DFT results

cotunnite (lead chloride) in #62, +1.5% shear, axes [010] and [100] by DFT (r2SCAN) -> hole effective mass (harmonic mean over directions) 1.915 m_0, strain energy per atom 0.428 meV/atom, shearing stress 0.342 GPa
Ca₂CN₂H₂ in #164 by rev-vdW-DF2 -> hole effective mass (harmonic mean over directions) 1.455 m_0, Hill shear modulus 16.19 GPa, Young's modulus (Voigt–Reuss–Hill average) 44.47 GPa, elastic stiffness c11 93.63 GPa, elastic stiffness c12 30.48 GPa
ordered Ba₀.₅Sr₀.₅AgTeF in #99 by DFT-PBEsol -> hole effective mass (harmonic mean over directions) 0.426 m_0
yttrium iodide, freestanding sheet, keeping the NpI₃ lattice by DFT (r2SCAN) -> hole effective mass (harmonic mean over directions) 0.681 m_0
LiGaC in P63/mmc by DFT-PBEsol -> hole effective mass (harmonic mean over directions) 0.354 m_0, Hill shear modulus 47.64 GPa, Young's modulus (Voigt–Reuss–Hill average) 119.1 GPa, elastic stiffness c11 281.3 GPa, elastic stiffness c12 147.5 GPa
Lu2O3 in Cmcm by DFT (r2SCAN) -> hole effective mass (harmonic mean over directions) 1.135 m_0
KLiInAs in R3m by DFT-PBEsol -> hole effective mass (harmonic mean over directions) 0.451 m_0
BaTa2As2O11 in R-3m by DFT (r2SCAN) (remark: doubtful) -> hole effective mass (harmonic mean over directions) 1.572 m_0
Cu2BiSbS2F4 in Amm2 by DFT-PBEsol (remark: doubtful) -> hole effective mass (harmonic mean over directions) 0.701 m_0
Sr₃HfSnO₇ in #107 by DFT-PBEsol -> hole effective mass (harmonic mean over directions) 1.328 m_0
Ag₃P₁₁ in #8, external pressure of 4.5 GPa by revTPSS -> hole effective mass (harmonic mean over directions) 0.323 m_0
NaIn₂Br₃ in #12, C2 ordering, 50% unlike pairs by DFT (LDA) (remark: doubtful) -> hole effective mass (harmonic mean over directions) 0.665 m_0
CsScMnCl₆ in #149 by DFT (r2SCAN) (remark: doubtful) -> hole effective mass (harmonic mean over directions) 6.339 m_0
bismuth niobate in #36, -1% uniaxial deformation along [010] by DFT (r2SCAN) -> hole effective mass (harmonic mean over directions) 1.474 m_0, strain energy per atom 0.671 meV/atom, axial stress under uniaxial loading (tensile positive) -1.197 GPa
Y₅N₃O₃ in #25 by HLE16 (remark: doubtful) -> hole effective mass (harmonic mean over directions) 1.673 m_0
CaBi₂GeO₆ in #146 by DFT (r2SCAN) (remark: doubtful) -> hole effective mass (harmonic mean over directions) 3.453 m_0